DFT results

I₂Mn₂Te (#164) / r2SCAN+rVV10 / ρ: 5.49 g/cm³ / cohesive energy (E_coh): 3.16 eV per atom
Ge₂PdSe₂Te₂ (#166) / r²SCAN / ρ: 6.24 g/cm³ / E_compound − E_competing phases: 50 meV per atom / cohesive energy (E_coh): 3.30 eV per atom / D(EF): 0.16 per eV per atom
Al₉BaRu₂ (#191) / r²SCAN / ρ: 4.17 g/cm³ / E_compound − E_competing phases: 36 meV per atom / cohesive energy (E_coh): 4.39 eV per atom / D(EF): 0.39 per eV per atom
cubic Laves phase lanthanum dialuminide / r²SCAN / ρ: 4.78 g/cm³ / E_compound − E_competing phases: -62 meV per atom / cohesive energy (E_coh): 4.25 eV per atom / D(EF): 0.61 per eV per atom [measured: density = 4.74 g/cm³ (X-ray density)]
ThCr2Si2-type Co₂LaSi₂ / GGA-PBE / ρ: 6.44 g/cm³ / E_compound − E_competing phases: -55 meV per atom / cohesive energy (E_coh): 5.40 eV per atom / D(EF): 0.67 per eV per atom
LuNdO₂Se (#58) / r²SCAN / ρ: 7.95 g/cm³ / E_compound − E_competing phases: 31 meV per atom
AlNaO₆SrTe (#82) / r²SCAN / ρ: 5.42 g/cm³ / cohesive energy (E_coh): 4.87 eV per atom
CsO₃Pa (#194) / r2SCAN+rVV10 / ρ: 6.88 g/cm³ / cohesive energy (E_coh): 6.51 eV per atom
ordered Sn₀.₅Ge₀.₅S (#36) / rev-vdW-DF2 / ρ: 4.52 g/cm³ / E_compound − E_competing phases: 36 meV per atom
zirconium digermanide (#63) / r²SCAN / ρ: 7.17 g/cm³ / E_compound − E_competing phases: -43 meV per atom / cohesive energy (E_coh): 5.11 eV per atom / D(EF): 0.26 per eV per atom
IRhTe (#59) / r2SCAN+rVV10 / ρ: 6.94 g/cm³ / E_compound − E_competing phases: 21 meV per atom / cohesive energy (E_coh): 3.66 eV per atom / D(EF): 0.26 per eV per atom
AlRu₂Sr₂ (#64) / r²SCAN / ρ: 5.72 g/cm³ / cohesive energy (E_coh): 4.00 eV per atom / D(EF): 0.591 per eV per atom
BaGe₃LaLi₂ (#63) / GGA-PBE / ρ: 5.04 g/cm³ / E_compound − E_competing phases: 42 meV per atom / cohesive energy (E_coh): 3.52 eV per atom / D(EF): 0.46 per eV per atom
Cs₂F₄Mg (#62) / r²SCAN / ρ: 3.98 g/cm³ / E_compound − E_competing phases: 74 meV per atom / cohesive energy (E_coh): 4.20 eV per atom
Cd₃LaP₃ (#62) / r²SCAN / ρ: 5.83 g/cm³ / E_compound − E_competing phases: 58 meV per atom / cohesive energy (E_coh): 3.09 eV per atom
cobalt diphosphide (#205) / r²SCAN / ρ: 5.06 g/cm³ / E_compound − E_competing phases: 253 meV per atom / cohesive energy (E_coh): 4.10 eV per atom / D(EF): 0.96 per eV per atom [measured: CoP2 (monoclinic, P21/c): density = 5.08 g/cm³ (300 K)]
sodium lutetium sulfide (#166) / r²SCAN / ρ: 5.04 g/cm³ / E_compound − E_competing phases: -175 meV per atom / cohesive energy (E_coh): 4.93 eV per atom
As₂VZr₂ (#129) / r2SCAN+rVV10 / ρ: 7.14 g/cm³ / E_compound − E_competing phases: 40 meV per atom / cohesive energy (E_coh): 5.70 eV per atom / D(EF): 0.38 per eV per atom
As₂K₂Zr (#164) / BEEF-vdW / ρ: 3.07 g/cm³ / D(EF): 0.40 per eV per atom
AgI (F-43m) / r²SCAN / ρ: 5.48 g/cm³ / E_compound − E_competing phases: -81 meV per atom / cohesive energy (E_coh): 2.37 eV per atom [measured: density = 5.67 g/cm³ (miersite, calculated from X-ray cell); AgI (phase not stated): cohesive energy = 108.5 kcal/mol, or 2.353 eV per atom (298 K)]
MgP₄Rh₆ (#187) / r²SCAN / ρ: 8.42 g/cm³ / E_compound − E_competing phases: 32 meV per atom / cohesive energy (E_coh): 5.16 eV per atom / D(EF): 0.40 per eV per atom
AlAsCdSe (#160) / r2SCAN+rVV10 / ρ: 4.85 g/cm³ / E_compound − E_competing phases: 11 meV per atom / cohesive energy (E_coh): 3.37 eV per atom
HfInPd₂ (#225) / r²SCAN / ρ: 11.99 g/cm³ / cohesive energy (E_coh): 4.97 eV per atom / D(EF): 0.546 per eV per atom
MoFeP2 (P63/mmc) / r²SCAN / ρ: 6.62 g/cm³ / E_compound − E_competing phases: 43 meV per atom / cohesive energy (E_coh): 4.80 eV per atom / D(EF): 0.32 per eV per atom
CHfLu₃N₃ (#160) / r²SCAN / ρ: 12.00 g/cm³ / E_compound − E_competing phases: 58 meV per atom / cohesive energy (E_coh): 6.93 eV per atom / D(EF): 0.05 per eV per atom
Ba₃F₂Se₂ (#166) / r2SCAN+rVV10 / ρ: 5.01 g/cm³ / E_compound − E_competing phases: 23 meV per atom / cohesive energy (E_coh): 5.13 eV per atom
AsCa₂Pd₈ (#123) / r²SCAN / ρ: 8.99 g/cm³ / E_compound − E_competing phases: 39 meV per atom / cohesive energy (E_coh): 4.17 eV per atom / D(EF): 0.28 per eV per atom
MnP-type NiSi (Pnma) / r²SCAN / ρ: 6.06 g/cm³ / E_compound − E_competing phases: -28 meV per atom / cohesive energy (E_coh): 5.14 eV per atom / D(EF): 0.25 per eV per atom [measured: density = 5.86 g/cm³ (B31 (MnP type))]
Ca₂S₄Sn (#65) / r²SCAN / ρ: 3.07 g/cm³ / E_compound − E_competing phases: 19 meV per atom [measured: Ca2S4Sn (orthorhombic, Pnma): density = 2.9256 g/cm³ (calculated from X-ray cell)]
BrClEu₂F₂ (#99) / r²SCAN / ρ: 6.16 g/cm³ / E_compound − E_competing phases: 6 meV per atom / cohesive energy (E_coh): 4.84 eV per atom
Ba₂C₆Th (#15) / r2SCAN+rVV10 / ρ: 5.45 g/cm³ / E_compound − E_competing phases: 20 meV per atom / cohesive energy (E_coh): 6.54 eV per atom / D(EF): 0.20 per eV per atom
CdRh₂Te (#129) / r²SCAN / ρ: 8.75 g/cm³ / E_compound − E_competing phases: 39 meV per atom / cohesive energy (E_coh): 3.80 eV per atom / D(EF): 0.28 per eV per atom